* rutile (TiO₂), nickel on the titanium site (Ni_{Ti}), charge -2, spin 1, about D2h symmetry, nucleus: Ti with 6 O at 1.87 to 2.00 Å, 3.54 Å from the atom with the most spin, mean of 4 alike: HSE (remark: hardly checked against measurements for such a metal) isotropic HFCC of titanium-47 0.29 MHz, axial component of the ⁴⁷Ti hyperfine tensor, (A∥ − a_iso)/2 0.14 MHz
* 2H-AlN, oxygen-titanium pair (O_{N}–Ti_{Al}), charge +1, spin 1/2, about Cs symmetry, nucleus: Ti with 3 N at 1.94 to 2.07 Å and 1 O at 2.10 Å, part of the defect and with the most spin: HSE (remark: transition-metal guests' couplings missed their lab check; much of the isotropic part may be the PAW potential's error; the orbital term is left out, and may be large) isotropic HFCC of titanium-47 40.8 MHz
* 4H-SiC, phosphorus-titanium pair (P_{Si}–Ti_{Si}), 4H polytype, charge 0, spin 1/2, on the quasi-cubic site of Si and the quasi-cubic site of Si, about C1 symmetry, nucleus: Ti with 4 C at 2.02 to 2.11 Å, part of the defect and with the most spin: r2SCAN on HSE06 geometries (remark: transition-metal guests' couplings missed their lab check; much of the isotropic part may be the PAW potential's error; the orbital term is left out, and may be large; in a test radical the isotropic part was over 25% off the all-electron value) isotropic HFCC of titanium-47 11.3 MHz
* monoclinic HfO₂ in P2₁/c, monoclinic, titanium-zirconium pair (Ti_{Hf}–Zr_{Hf}), charge +1, spin 1/2, about C1 symmetry, nucleus: Ti with 7 O at 1.88 to 2.24 Å, part of the defect, 2.06 Å from the atom with the most spin: PBEsol on HSE06 geometries (remark: transition-metal guests' couplings missed their lab check; much of the isotropic part may be the PAW potential's error; the orbital term is left out, and may be large) isotropic HFCC of titanium-47 2.02 MHz
* HfSiO₄ in I4₁/amd, tetragonal, phosphorus-titanium pair (P_{Si}–Ti_{Hf}), charge -2, spin 1/2, about C1 symmetry, nucleus: Ti with 7 O at 2.05 to 2.55 Å, part of the defect and with the most spin: DD-PBE0 on HSE06 geometries (remark: transition-metal guests' couplings missed their lab check; much of the isotropic part may be the PAW potential's error; the orbital term is left out, and may be large) isotropic HFCC of titanium-47 48.3 MHz